## YAgF₄ (yttrium silver fluoride) [Pnma, no. 62]
r²SCAN results
principal EFG component Vzz at the Ag site: 2.45 ×10²¹ V/m²
(Vxx − Vyy)/Vzz at the Ag site: 0.61
principal EFG component Vzz at the Y site: 2.42 ×10²¹ V/m²
(Vxx − Vyy)/Vzz at the Y site: 0.37

## intermetallic LaPtZn₄ [Pmma, no. 51]
r²SCAN results
absorptive part of the interband relative permittivity at 3 eV: 10
absorptive part of the interband relative permittivity at 5 eV: 7.4

## Zr₂TiPd₄Sb₄ (zirconium titanium palladium antimonide) [I4̄2m, no. 121]
r2SCAN + SOC results
valence-band spin splitting Δv: 3 meV
VB spin-splitting coefficient α: 0.14 eV Å
spin splitting of the conduction band: 0.00 meV
spin-splitting strength α in the conduction band: 0.15 eV Å

## intermetallic PdAu₂Sn₂ [C2/c, no. 15]
r²SCAN results
theoretical electronic band gap Eg with SOC included: 0.00 eV

## RhZn3Ga [P213]
r²SCAN results
remark: metallic, and in good metals electrons carry most of the heat
B/G: 2.68
longitudinal elastic wave velocity (vl): 4.76 km s⁻¹
transverse speed of sound: 2.38 km s⁻¹
mean sound velocity vm: 2.67 km s⁻¹
θD: 328 K
κph,min: 0.90 W/mK

## CdRhF5 [C2/c]
r²SCAN results
shortest Rh–F bond length: 1.96 Å
shortest Cd–F bond length: 2.15 Å

## La2MnFeO6 [P-1]
r2SCAN+U results
magnetic moment: 0.70 Bohr magnetons per atom

## intermetallic ScAu₄Zn₂Al [R3̄m, no. 166]
r²SCAN results
mean Bader atomic volume of scandium: 10.6 Å3
mean Bader atomic volume of gold: 22.9 Å3
mean Bader atomic volume of zinc: 12.6 Å3
mean Bader atomic volume of aluminum: 6.7 Å3

## SrLa₄Y₃Te₈ (strontium lanthanum yttrium telluride) [R3̄m, no. 166]
r2SCAN+rVV10 results
bare Drude plasma energy: 4.13 eV
minimum unscreened plasma energy over polarizations: 4.07 eV
lowest-energy plasmon: 14.93 eV
plasmonic quality factor −ε1/ε2 at 633 nm: 0.17
absorptance averaged over the solar spectrum in the opaque limit: 52 %
visible light transmission (VLT) through a 10 nm film: 79 %

## Sc₂(HPO₃)₃ [P6₃/m, no. 176]
r²SCAN results
effective mass of electrons: 2.30 m_0

## CuTcO4Br [P-1]
r²SCAN results
electron effective mass parallel to the layers: 8.2 m_0
electron DOS effective mass: 8.9 m_0
CB effective density of states at 300 K: 6.6e+20 per cm³
energy of the next same-spin conduction band above the lowest conduction band: 0.00 eV
mh*: 8.2 m_0
hole eff. mass (in-plane): 9.5 m_0

## CsCl-type MnZn
r²SCAN results
elastic stiffness C11: 99.1 GPa
elastic stiffness C12: 91.4 GPa
elastic stiffness C44: 107 GPa

## Ba₃MgSi₂ (barium magnesium silicide) [Ibam, no. 72]
r²SCAN results
bulk modulus: 26 GPa

## ErNb6Sn5 [R-3m]
r²SCAN results
mean Bader atomic volume of erbium: 17.2 Å3
mean Bader atomic volume of niobium: 17.6 Å3
mean Bader atomic volume of tin: 25.5 Å3

## intermetallic La₈Ir₅Cu [I4̄, no. 82]
r²SCAN results
Cu 3d orbital occupancy per atom: 9.7
centroid of the occupied Cu 3d PDOS (EF = 0): -3.35 eV

## Cu₄ScS₄ (copper scandium sulfide) [I4̄2m, no. 121]
r²SCAN results
resistivity–mean free path product along the worst axis: 24.8 ×10⁻¹⁶ Ω m²